Q: What does N12 give for tetragonal Ti2ZrScP2 (1 0 0) (I4mm) (3.7 Å film)?
A: The average DOS within approximately ±0.2 eV of the Fermi level is 1.754 states/eV per atom.

Q: What does hybrid DFT (HSE06) give for tetragonal PdTi5 (1 1 0) (P4/mmm) (8.2 Å film)?
A: The average DOS within approximately ±0.2 eV of the Fermi level is 0.604 states/eV per atom.

Q: What does DFT (r2SCAN) give for orthorhombic WHfSi (1 0 0) (Pnma) (10.3 Å film)?
A: The average DOS within approximately ±0.2 eV of the Fermi level is 0.551 states/eV per atom.

Task: estimate the r²SCAN+D3(BJ) result for tetragonal InAu4 (1 0 0) (I4/m) (6.6 Å film) (remark: doubtful).
Answer: average DOS within approximately ±0.2 eV of the Fermi level 0.236 states/eV per atom